Simulation summary

With r²SCAN, we obtain for VCuLi2Se2S2 (Pmn2_1, orthorhombic) a net moment of 0.00 μB per atom.

Calculations on Ag2PtH2 (Cmcm, orthorhombic) with r²SCAN+D4 yield a volume of 12.1 Å³ per atom.